According to HSE06-D3(BJ)//r2SCAN+rVV10, the etch step (*O)SiCl3 + HCl(g) + H2O(g) → *OH + H2O(g) + SiCl4(g) (HCl breaking the last Si-O back bond, with H2O as the proton's relay; once the site has reacted with 2 HCl) on α-cristobalite SiO₂(101) at a single-silanol coverage of 4.9 groups/nm² (cell area 1.63 nm²) (remark: not checked against measurements; a proton is already shared or passed in the adsorbed state; other bonds change too) has a total binding energy of the two coadsorbed reactants relative to the free molecules and surface (negative if bound) of -1.32 eV.